According to r2SCAN, Cs2PaF7 (Pmmn) has a magnetic moment per atom of 0.00 μB per atom. According to r2SCAN, CsSn2 (P63/mmc) has a V/N of 42.1 Å3/atom. At the r2SCAN level, RbSrF3 (P21/m) shows a formation energy of -3.61 eV per atom. At the r2SCAN level, ScRu₂In (Fm3̄m, #225) shows a V/N of 16.4 Å3/atom. According to PBEsol+U+V, Tl2MoBr4 (P4/mmm) (element: Mo) has a mean linear-response U of 4.04 eV, a mean linear-response V (metal–ligand) of 0.16 eV and a fraction of d character at the top of the valence band in PBEsol+U+V of 22 %. According to PBE, VS (Pnma, #62) has a shear modulus of 81 GPa and an E-modulus of 206 GPa. At the r²SCAN+rVV10 level, Mn₂TiO₆ (P1, #1) shows a D_calc of 4.87 g/cc, a formation energy with respect to competing phases of 65 meV/atom and an atomisation energy per atom of 5.66 eV per atom. At the PBE level, Ti₂Ta₃SiC₄ (P6₃/mmc, #194) shows a magnetic moment per atom of 0.00 μB per atom. According to PBE, La₄BiAuO₄ (Cmmm, #65) has a D_calc of 7.50 g/cc and an atomisation energy per atom of 6.16 eV per atom. According to r²SCAN+D4, claudetite II (As₂O₃) has a magnetic moment per atom of 0.00 μB per atom. According to r²SCANh, TlFe(CO3)2 (R-3) has a formation energy of -1.48 eV per atom. At the r2SCAN level, NaMn₂HO₂ (Cmc2₁, #36) shows a theoretical energy gap of 2.18 eV. According to PBE, PdGa₅ (I4/mcm, #140) has a formation energy of -0.25 eV per atom. According to r2SCAN, Ti2OF5 (I4/mmm) has a theoretical energy gap of 0.00 eV. At the HSE06 level, TaI₂Br₃ (Pmmn, #59) shows a theoretical energy gap of 2.72 eV. According to r²SCAN+U (U by linear response), CoF₃ (C2/c, #15) (element: Co) has an Eg (r2SCAN with its own linear-response U, no V) of 3.74 eV. According to r2SCAN, RuCuZn₂ (Fm3̄m, #225) has a V/N of 12.9 Å3/atom. According to r²SCAN+rVV10, KBaP₅ (Imm2, #44) has a theoretical energy gap of 0.00 eV. According to r2SCAN, Li₅YO₄ (Pmmn, #59) has a formation energy of -2.27 eV per atom. At the PBE level, Cs₂BrCl (Cmmm, #65) shows a formation energy of -1.85 eV per atom. According to r²SCAN+U, Cs2CoFeO6 (P21/m) (remark: the magnetic order is undecided) has a maximum magnetic moment on an individual atom of 1.89 μ_B, a saturation magnetization of 0.31 T and an energy of the lowest non-ferromagnetic order relative to the ferromagnetic state of 0.0 meV per magnetic atom. At the r2SCAN level, LiMn₃C (Pm3̄m, #221) shows a V/N of 13.0 Å3/atom. According to r2SCAN, LiAl(CN₂)₂ (C2/m, #12) has a D_calc of 2.42 g/cc, a formation energy with respect to competing phases of 34 meV/atom and an atomisation energy per atom of 5.56 eV per atom. In the lab, Sb4O6 (senarmontite, cubic, Fd-3m) shows a formation enthalpy of -336.8 kcal/mol, or -1.461 eV/atom. At the r²SCAN+D4 level, Sb₂O₃ (Cmc2₁, #36) shows a formation energy of -1.42 eV per atom. According to r2SCAN, BaThO₃ (I4/mcm, #140) has a formation energy of -3.60 eV per atom. According to r²SCAN+rVV10, RbBiZrS₄ (Pmc2₁, #26) has a formation energy of -1.33 eV per atom. According to r2SCAN, Sc₃Hg₄C (Immm, #71) has a V/N of 20.3 Å3/atom. According to PBE, ScCoB₂ (Pnma, #62) has a V/N of 10.1 Å3/atom. According to r²SCAN+rVV10, NaIn₅Se₄S₄ (F4̄3m, #216) has a theoretical energy gap of 0.15 eV. At the r2SCAN level, MgSe (P4₂/mnm, #136) shows a magnetic moment per atom of 0.00 μB per atom. According to r2SCAN, NaLaMg₇As₆ (R3, #146) has a D_calc of 3.74 g/cc, a formation energy with respect to competing phases of 1 meV/atom and an atomisation energy per atom of 3.21 eV per atom. According to HSEsol, gamma-CsSnBr₃ has a formation energy of -1.30 eV per atom.